crystal; space group; system; theory; remark; result
TiAl2; I41/amd; neutral Al vacancy (next to 6 Al and 6 Ti), 24-atom cell; r2SCAN; -; "average outward displacement of the defect's nearest neighbors -0.020 Å; max. displacement of host atoms 0.047 Å"
rhombohedral FeRhCa3O6; No. 167; Fe_Rh (q = 0) center, 44-atom cell; r2SCAN; -; "theoretical largest energy gap near the Fermi level 0.987 eV; theoretical HOMO-LUMO energy gap ΔE_HL 0.987 eV"
monoclinic Mo2V4SrBaO16; No. 12; -; r2SCAN; -; volume per atom 16 Å^3/atom
orthorhombic In3Hf2Mg; No. 65; Al_Mg center, 1 in 6; rev-vdW-DF2; doubtful: it includes the strain energy of another functional's geometry; substitution energy E_sub 0.0 eV